DFT results

At the a mean-field microkinetic model on RPBE//rev-vdW-DF2 (worse than guessing on published processes) level, thermal ALD of Ru on Ru(10-15) using RuCp2/O3/H2 cycles (doses: 10 Pa for 2 s then 100 Pa for 10 s then 100 Pa for 10 s, with 5 s purges) (remark: this model missed its lab check; every site acts as a step edge in the model; the precursor already loosens a ligand as it lands; the model has no sink for the precursor's carbon, so any that stays limits growth; no growth of Ru; that may be false, as this functional puts deposition too far uphill) shows a net areal density of Ru atoms added per cycle at 100 °C of 0.00 atoms/nm². According to a mean-field microkinetic model on rev-vdW-DF2 (worse than guessing on published processes), thermal ALD of RuSi on Ru/Si-terminated CsCl-type RuSi(110) from RuCp2, then SiCl4, then H2 (doses: 10 Pa for 2 s then 100 Pa for 10 s then 100 Pa for 10 s, with 5 s purges) (remark: this model missed its lab check; growth from the precursor alone may be false; the model has no sink for the precursor's carbon, so any that stays limits growth; self-limited growth, off the film's composition, with solid SiC favoured) has a net areal density of Ru atoms added per cycle at 300 °C of 0.82 atoms/nm² and a net areal density of Si atoms added per cycle at 300 °C of 1.2 atoms/nm².